[r²SCAN] AlSiCN in P3m1: r2SCAN-BTE phonon thermal conductivity at 300 K, maximised over all directions = 334.33 W/mK
[strained cells' levels (r²SCAN, without spin-orbit coupling)] BeZnSn2As4 in I-4: hole deformation potential = 2.0 eV
[r²SCAN, from the Fermi surface] Nb2Te in P4/nmm: ⟨ħω_p⟩ = 2.47 eV
[r²SCAN] LiNi6Si4 in P-6m2: bulk resistivity at room temperature = 26.1 micro-ohm cm
[perturbation theory (r²SCAN)] Mg₃TeSe₂ in Cc: high-frequency dielectric constant used as input to AMSET = 4.5
[HSE] orthorhombic LaScO3 in Pnma: net magnetic moment μ = 0.00 μB per atom
[r²SCAN+U] Fe₃(P₂O₇)₂ in P2₁/c (remark: without LO-TO splitting): ω_max(Γ) = 1245 cm^-1
[r²SCAN+U] MgV₅O₁₂ in P1: Λ50 (r2SCAN+U phonon BTE, 300 K) = 9.5 nm, r2SCAN+U BTE 4ph share of heat-carrying phonon scattering at T = 300 K = 27.4 %
[r²SCAN] ThMnCo₄ (20-21) in P-6m2: γ_surf = 1.98 J/m²
[DD-RSH-CAM with spin-orbit coupling] Y₃Ga₃Al₂SnO₁₄ in P321: offset of the lowest direct gap above the band gap calculated with DD-RSH-CAM = 0.12 eV
[HSE] Cd5TeS4 in I-4: theoretical smallest direct gap = 1.87 eV, volumetric mass density = 5.00 g/cm³, ΔE vs. competing phases = 20 meV per atom [measured: CdS0.8Te0.2 (alloy, wurtzite, P63mc): optical gap 2.0 eV (film, direct allowed transition, optical transmission)]
[HSE] NaSrAs in P-62m: net magnetic moment μ = 0.00 μB per atom